DFT results

1. stannite-type Cu$_{2}$HgSiTe$_{4}$, carbon-for-silicon substitution, 1 in 4: vdW-DF3-opt2 (remark: doubtful: it includes the strain energy of another functional's geometry) substitution energy 3.26 eV
2. SbBO3, P substituting for Sb in a sheet, 1 in 6: SevenNet-l3i5 (machine-learned potential) substitution energy -0.28 eV
3. SrCuBi [No. 129], yttrium-for-strontium substitution, 1 in 8: PET-MAD-S 1.6 (machine-learned potential) substitution energy 0.19 eV
4. hexagonal beta-CuCNS, palladium-for-copper substitution, 1 in 8: DFT (PBEsol) substitution energy 0.95 eV
5. V$_{2}$Ir$_{3}$Zn [No. 123], gold-for-zinc substitution, 1 in 4: DFT (r2SCAN) substitution energy 1.39 eV
6. La$_{7}$Ni$_{16}$ [No. 42], platinum-for-nickel substitution (6-fold site), 1 in 32: DFT (PBEsol) substitution energy -1.20 eV
7. La2Hf3O9 [I23], In substituting for Hf, 1 in 6: DFT-LDA (remark: doubtful: it includes the strain energy of another functional's geometry) substitution energy 8.24 eV
8. TaW$_{7}$ [No. 115], niobium-for-tantalum substitution, 1 in 4: r2SCAN+SOC (remark: doubtful: it includes the strain energy of another functional's geometry) substitution energy 0.16 eV
9. YAlGe [No. 139], hafnium-for-yttrium substitution, 1 in 10: DFT-LDA (remark: doubtful: it includes the strain energy of another functional's geometry) substitution energy 0.89 eV
10. HfPdSi [Pnma], Sc substituting for Hf, 1 in 8: DFT (r2SCAN) substitution energy -0.07 eV
11. Ga7Te10 [R32], Al substituting for Te (site 1 of 5), 1 in 20: DFT-LDA (remark: doubtful: it includes the strain energy of another functional's geometry) substitution energy 1.89 eV
12. Pt$_{4}$Cu$_{3}$ [No. 146], palladium-for-platinum substitution (site 1 of 2), 1 in 16: DFT (r2SCAN) substitution energy 0.07 eV